DFT results

| compound | system | method | remark | closest O···Cu contact, O of the molecule to Cu of the surface [Å] | closest H···O contact, H of the molecule to O of the surface [Å] | Bader net charge of the adsorbate [e] |
|---|---|---|---|---|---|---|
| bare Cu(111) | H2O adsorbed on a full inhibitor layer of hexafluoroacetylacetone (enol) (bound by Hhfac → C5HO2F6* + ½ H2; 2.7 per nm²), 1.48 nm² cell | r2SCAN+rVV10 | includes a rearrangement of the surface | 2.02 | 1.71 | 0.06 |